Crystal & Space group & Case & Theory & Remark & Result \\
\hline
Al_Zn-doped Zn$_2$SnO$_4$ (P$_{4122}$) at 3.12% Zn-site occupancy, 7.7×10²⁰ cm⁻³ & - & neutral dopants periodically arranged on sites with 6-fold oxygen coordination, undoped lattice constants from r2SCAN, SOC omitted & TASK on r2SCAN geometries & the same calculation in HSE06 missed its lab check & calculated doped-minus-undoped band gap difference using the host-like band edges -0.050 eV \\
alpha-alumina & - & C$_{\mathrm{O}}$-Zn$_{\mathrm{Al}}$, charge -1, spin 1, about C1 symmetry, nucleus: O with 4 Al at 1.84 to 1.97 Å, 2.71 Å from the atom with the most spin & r2SCAN on HSE06 geometries & in a test radical the isotropic part was over 25% off the all-electron value & isotropic ¹⁷O hyperfine constant A$_{iso}$ -14.8 MHz; electron–nuclear dipolar coupling constant T for ¹⁷O (A∥ = A$_{iso}$ + 2T) -3.39 MHz \\
amorphous phase of Ni$_{54}$Al$_{36}$N$_{10}$ & - & melt-quenched, parallel starting moments, static atoms, Mott two-current combination & PBEsol + Kubo-Greenwood & this method missed its lab check on glasses; spin mixing could raise it; a learned potential made the glass & residual electrical resistivity 146 uOhm cm \\
the reaction MoCp(CO)2(NO)* → Mo(CO)2(NO)* + (Cp)* on Mo(110) precovered with 4.6 NH per nm² & - & 1.75 nm² cell & harmonic transition-state theory on optB88-vdW//rev-vdW-DF2 & the same calculation in rev-vdW-DF2 missed its lab check on clean surfaces' barriers; an adsorbed state may be short-lived; the barrier may be far too high, as the path may not begin at the reactant's lowest pose; DFT didn't follow the whole path; may be too fast, as any rise to the separated fragments isn't counted & 200 °C forward rate constant, log10(k/s⁻¹) -12.9; 300 °C forward rate constant, log10(k/s⁻¹) -8.3; 400 °C forward rate constant, log10(k/s⁻¹) -5.0 \\
niobium trialuminide & #139 & vacancy-assisted silicon migration, replacing aluminum, with an aluminum-site vacancy as its partner & r²SCAN & - & Bader charge on Si at the saddle point -1.37 e; magnetic moment of Si at the transition state 0 μ_B; defect relaxation volume in the saddle-point configuration -4.6 Å3; nearest silicon-aluminum distance at the transition state 2.68 Å; nearest silicon-niobium distance at the transition state 2.79 Å \\
diniobium nitride & #162 & Os$_{\mathrm{Nb}}$ defect, chemical-potential range limited by precipitation of the pure elements or by vacancies forming spontaneously, without other compounds as competing phases & r²SCAN & not checked against measurements & heat of solution of bulk osmium at the Nb-rich limit 2.70 eV; heat of solution of bulk osmium at the N-rich limit 1.13 eV \\
zinc-blende Si$_{0.5}$Ge$_{0.5}$ & - & B$_{\mathrm{Si}}$-V$_{\mathrm{Si}}$, ordered alloy, total magnetic moment 2 μB for q = -1 and 1 μB for q = -2 & r²SCAN & the spin is unsure; the pair isn't bound at some charges; such energies were too low in their lab check & photon energy of vertical emission on electron capture at charge -1, if radiative 0.11 eV; optical ionization energy (vertical) for electron detrapping from charge -2 0.31 eV; vertical PL energy, valence band hole captured by the defect at q = -2 0.46 eV; vertical photoionization energy for hole emission from charge state -1 0.67 eV \\
the gas-phase ligand exchange SiH(OCH3)3 + AlH3 → SiH2(OCH3)2 + AlH2(CH3O) & - & - & ωB97X-D3(BJ) & - & entropy change of the reaction at 298 K and 1 bar 18.4 J/(mol K); ZPE contribution to the enthalpy of reaction 5.8 kJ/mol \\
beryllium and tin co-doped GaN, hexagonal BN-like polymorph with planarity enforced, 12.5% and 12.5% of cation sites respectively & - & zero stress, one Ga$_{36}$Be$_6$Sn$_6$N$_{48}$ special quasirandom structure (SQS) & r2SCAN+rVV10 & - & effective number of nearest neighbors of N 3.3; average bond distance of N to its bonded neighbors 1.909 Å \\
reaction Ir(MeCp)(cod)* → Ir(MeCp)* + cod* on Ir(111) precovered with 0.6 (MeCp) per nm² & - & 1.61 nm² cell, cod: 1,5-cyclooctadiene & r2SCAN+rVV10//rev-vdW-DF2 & the same calculation in rev-vdW-DF2 missed its lab check on clean surfaces' barriers; DFT didn't follow the whole path; it binds differently on the clean surface; the clean surface's value is doubtful & transition-state energy relative to that on the clean surface, both referenced to the gas phase 0.36 eV \\
bare Nb(110) substrate & - & ordered monolayer of the phosphonic acid C4H11O3P (R-PO(OH)2 → RPO3H* + ½ H2, R = butyl), areal density 4.34 nm⁻², 1-molecule supercell & r2SCAN+rVV10 on rev-vdW-DF2 geometries & this kind of calculation missed its lab check; such changes were mostly too negative & work function change upon coating -2.53 eV \\
wurtzite GaN & P63mc & As on N's site next to Zn on Ga's site, charge 0, spin 1/2, about Cs symmetry, nucleus: Ga with 4 N at 1.93 to 1.97 Å, 3.24 Å from the atom with the most spin & PBEsol on HSE06 geometries & the isotropic part lacks core polarization & ⁶⁹Ga isotropic hyperfine coupling -9.57 MHz; axial hyperfine coupling constant b of ⁶⁹Ga (with A∥ = a + 2b) 0.86 MHz \\